CH$_{3}$CNCH$_{3}$(ads) → CH$_{3}$NCCH$_{2}$(ads) + H(ads) on the Ru(10$\bar{1}$1) surface
functional: RPBE//rev-vdW-DF2
activation barrier from the adsorbed reactant: 0.53 eV